Calculated properties

Formula	Symmetry	Theory	Energy of mixing from La3AlO6 and Y3AlO6 in the Cmc21 structure [meV/atom]
orthorhombic LaY2AlO6	Cmc2_1	DFT (PBEsol)	7.618